rev-vdW-DF2 predicts that the reaction AlI3* → AlI2* + I* on Al/Ni-terminated NiAl(110) precovered with 7.5 Cl per nm² (0.94 nm² cell) (remark: the saddle has no imaginary mode on a rigid slab) has a transition-state Al–I bond length for the bond being broken of 2.95 Å, a net adsorbate charge at the transition state from Bader analysis of 0.35 e and a ZPE(TS) − ZPE(reactant state) of -0.01 eV.

rev-vdW-DF2 gives the reaction Al(Me-amd)I2* → Al(Me-amd)I* + I* on Al/Cu-terminated η2-CuAl(001) (axes b < c < a) (Me-amd: N,N'-dimethylacetamidinate) a transition-state Al–I bond length for the bond being broken of 3.64 Å, a magnitude of the imaginary frequency at the transition state in the rigid-slab approximation of 17 1/cm, a net adsorbate charge at the transition state from Bader analysis of -1.69 e and a ZPE(TS) − ZPE(reactant state) of 0.00 eV.

rev-vdW-DF2 gives the reaction AlFI2* → AlFI* + I* on Al-terminated D023-ZrAl3(110) a transition-state Al–I bond length for the bond being broken of 2.99 Å, a magnitude of the imaginary frequency at the transition state in the rigid-slab approximation of 18 1/cm, a net adsorbate charge at the transition state from Bader analysis of -1.23 e and a ZPE(TS) − ZPE(reactant state) of -0.01 eV.

rev-vdW-DF2 gives the surface reaction AlI3* → AlI2* + I* over Al3Sc(111) (Al/Sc termination) at an acac coverage of 2.5 per nm² (2.03 nm² cell, acac: acetylacetonate) (remark: the layer rearranges into a higher form than its reference, and a lower one may exist) a transition-state Al–I bond length for the bond being broken of 3.28 Å, a magnitude of the imaginary frequency at the transition state in the rigid-slab approximation of 15 1/cm, a net adsorbate charge at the transition state from Bader analysis of -1.09 e and a ZPE(TS) − ZPE(reactant state) of 0.00 eV.